Computed values

r2SCAN run on ThMn2Si2 (space group I4/mmm), (103) surface finished: surface energy = 1.4 J/m²
r2SCAN run on MnAl2Si (space group #194) finished: root-mean-square Fermi velocity = 4.04 10⁵ m/s, plasma frequency along a = 3.52 eV, plasma frequency along b = 3.52 eV, plasma frequency along c = 1.91 eV
r2SCAN+rVV10 run on eta2-CuAl (1 0 -1) surface finished: work function = 4.5 eV
r2SCAN run on In2SbSe (space group #141) finished: formation energy = -0.4 eV per atom
r2SCAN run on La2Pd4Ga3 (space group Cmce) finished: density = 8.78 g/cm³, energy above competing phases = 38 meV/atom, cohesive energy = 4.49 eV/atom, states at Fermi level = 0.64 per eV per atom
r2SCAN+rVV10 run on Cs8Cu16PtV7Se32 (space group #1) finished: shear modulus = 10 GPa, Young's modulus = 26 GPa
r2SCAN+rVV10 run on CdSnSbAs (space group #9) finished: magnetic moment = 0.0 μB per atom
r2SCAN+rVV10 run on VW2O8 (space group #12) (remark: the magnetic order is undecided) finished: magnetic moment = 0.1 μB per atom